Calculated properties

[transition-state theory on rev-vdW-DF2//r²SCAN+rVV10] bare Mo(110) surface, tetrakis(dimethylamido)hafnium adsorbed on a full inhibitor layer of acetylacetone (enol) (bound by Hacac → C5H7O2* + ½ H2; 3.3 per nm²), 1.54 nm² supercell, gas pressure 10 Pa (remark: not checked against measurements; with estimated vibrations): log₁₀ of the equilibrium fractional surface coverage of the undissociated molecule at 250 °C, reactions excluded = -10.0
[transition-state theory on rev-vdW-DF2//r²SCAN+rVV10] bare Ru(0001) surface, (cyclopentadienyl)tris(dimethylamido)hafnium adsorbed on a full inhibitor layer of 3-hexyne (bound by hexyne → C6H9* + ½ H2; 3.2 per nm²), 1.57 nm² supercell, gas pressure 10 Pa (remark: not checked against measurements; with estimated vibrations): log₁₀ of the equilibrium fractional surface coverage of the undissociated molecule at 250 °C, reactions excluded = -9.1
[transition-state theory on rev-vdW-DF2//r²SCAN+rVV10] amorphous HfO2 with 6.7 OH per nm², trimethylgallium adsorbed, 1.19 nm² cell, gas at 10 Pa (remark: not checked against measurements; one patch of a glass that a learned potential made): log₁₀ of the equilibrium fractional surface coverage of the undissociated molecule at 250 °C, reactions excluded = -6.2
[transition-state theory on ωB97M-V//r²SCAN+rVV10] amorphous TiO2 with 4.1 OH/nm², MoO2Cl2 adsorbed on a full inhibitor layer of (dimethylamino)trimethylsilane (bound by SiMe3(NMe2) + H* → SiC3H9* + C2H7N; 3.4 per nm²), less one molecule per cell,, 1.46 nm² supercell, gas pressure 10 Pa (remark: not checked against measurements; one patch of a glass that a learned potential made; with estimated vibrations): log₁₀ of the equilibrium fractional surface coverage of the undissociated molecule at 400 °C, reactions excluded = -7.8
[transition-state theory on r²SCAN+rVV10] β-Si3N4(0001) with 6.0 OH and 6.0 NH per nm², carrying the product of O-H* + MoO2Br2 → O-MoO2Br* + HBr, H2 adsorbed, 1.50 nm² cell, gas at 10 Pa (remark: not checked against measurements; the reference surface relaxed to a lower form; the slab has a lower form): log₁₀ of the equilibrium fractional surface coverage of the undissociated molecule at 250 °C, reactions excluded = -8.0
[transition-state theory on HSE06-D3(BJ)//r²SCAN+rVV10] hydroxylated m-ZrO2(-111) slab carrying 4.5 bridging OH per nm², MoCl5 adsorbed on a full inhibitor layer of acetic acid (bound by AcOH + OH* → C2H3O2* + H2O; 4.5 per nm²), 1.33 nm² supercell, gas pressure 10 Pa (remark: not checked against measurements; with estimated vibrations): log₁₀ of the equilibrium fractional surface coverage of the undissociated molecule at 400 °C, reactions excluded = -6.9
[transition-state theory on r²SCAN+rVV10] bare Cu(111) surface, N,N-dimethylaniline adsorbed, 0.88 nm² supercell, gas pressure 10 Pa: log₁₀ of the equilibrium fractional surface coverage of the undissociated molecule at 250 °C, reactions excluded = -1.1
[transition-state theory on r²SCAN+rVV10] bare W(110) surface, tricarbonyl(trimethylenemethane)ruthenium adsorbed on a full inhibitor layer of acetylacetone (enol) (bound by Hacac → C5H7O2* + ½ H2; 2.7 per nm²), 1.48 nm² supercell, gas pressure 10 Pa (remark: not checked against measurements; with estimated vibrations): log₁₀ of the equilibrium fractional surface coverage of the undissociated molecule at 250 °C, reactions excluded = -9.7
[transition-state theory on ωB97M-V//r²SCAN+rVV10] H/Si0.5Ge0.5(100)-(2×1) (two H per dimer, one on each atom), methylsilane adsorbed, 1.22 nm² supercell, gas pressure 10 Pa (remark: not checked against measurements; one random arrangement of the alloy): log₁₀ of the equilibrium fractional surface coverage of the undissociated molecule at 250 °C, reactions excluded = -8.2
[transition-state theory on r²SCAN+rVV10] methylated a-SiO2 (SiOCH model) with 2.8 Si-CH3 and 1.4 OH per nm², methanethiol adsorbed, 1.45 nm² supercell, gas pressure 10 Pa (remark: not checked against measurements; one patch of a glass that a learned potential made; the slab may have a lower form): log₁₀ of the equilibrium fractional surface coverage of the undissociated molecule at 250 °C, reactions excluded = -6.8
[transition-state theory on rev-vdW-DF2//r²SCAN+rVV10] Cu2O(100) with 5.6 bridging OH per nm² (a model of copper's native oxide), carrying the product of O-H* + Ru(PhEt)(Et-chd) → O-Ru(PhEt)(Et-chd·H)*, H2 adsorbed, 1.43 nm² supercell, gas pressure 10 Pa (remark: not checked against measurements): log₁₀ of the equilibrium fractional surface coverage of the undissociated molecule at 250 °C, reactions excluded = -7.1
[transition-state theory on r²SCAN+rVV10] amorphous Si2N2O with 1.7 NH2, 3.4 OH and 3.4 NH per nm², GeH4 adsorbed, 1.18 nm² cell, gas at 10 Pa (remark: not checked against measurements; one patch of a glass that a learned potential made; the slab has a lower form): log₁₀ of the equilibrium fractional surface coverage of the undissociated molecule at 250 °C, reactions excluded = -8.1
[transition-state theory on rev-vdW-DF2//r²SCAN+rVV10] clean TiN (100) facet, benzenethiol adsorbed, 1.16 nm² supercell, gas pressure 10 Pa (remark: not checked against measurements): log₁₀ of the equilibrium fractional surface coverage of the undissociated molecule at 250 °C, reactions excluded = -4.1
[transition-state theory on HSE06-D3(BJ)//r²SCAN+rVV10] Si(100)-(2×1), with one H on each dimer atom, ethanol adsorbed, 1.18 nm² cell, gas at 10 Pa (remark: not checked against measurements): log₁₀ of the equilibrium fractional surface coverage of the undissociated molecule at 250 °C, reactions excluded = -8.7
[transition-state theory on optB88-vdW//r²SCAN+rVV10] amorphous Al2O3 with 7.2 OH/nm², acetic acid adsorbed, 1.11 nm² supercell, gas pressure 10 Pa (remark: not checked against measurements; includes a surface proton's move; one patch of a glass that a learned potential made; the slab has a lower form): log₁₀ of the equilibrium fractional surface coverage of the undissociated molecule at 250 °C, reactions excluded = -0.9
[transition-state theory on r²SCAN+rVV10] bare Co(0001), HfCl4 adsorbed on a full inhibitor layer of bis(dimethylamino)dimethylsilane (bound by SiMe2(NMe2)2 → SiC6H17N2* + ½ H2; 0.7 per nm²), 1.47 nm² cell, gas at 10 Pa (remark: not checked against measurements; with estimated vibrations): log₁₀ of the equilibrium fractional surface coverage of the undissociated molecule at 250 °C, reactions excluded = 0.0
[transition-state theory on r²SCAN+rVV10] a-WO3 with 4.1 OH/nm² (W native oxide model), tricarbonyl(trimethylenemethane)ruthenium adsorbed on a full inhibitor layer of trimethoxy(propyl)silane (bound by Si(nPr)(OMe)3 + H* → SiC5H13O2* + CH4O; 2.0 per nm²), less one molecule per cell,, 1.46 nm² supercell, gas pressure 10 Pa (remark: not checked against measurements; one patch of a glass that a learned potential made; with estimated vibrations): log₁₀ of the equilibrium fractional surface coverage of the undissociated molecule at 250 °C, reactions excluded = -6.6
[transition-state theory on rev-vdW-DF2//r²SCAN+rVV10] bare Pt(111), bis(ethylbenzene)molybdenum adsorbed, 1.07 nm² cell, gas at 10 Pa (remark: this method missed its lab check on desorption; a structure isn't fully relaxed; crowded by its periodic images; its electronic state is in doubt; the adsorbed molecule has a nearly broken bond): log₁₀ of the equilibrium fractional surface coverage of the undissociated molecule at 250 °C, reactions excluded = 0.0